DFT results

| Crystal | Space group | Theory | Calculated E_gap [eV] |
|---|---|---|---|
| PbCdBaO₄ | I4mm | MS2 | 0.23 |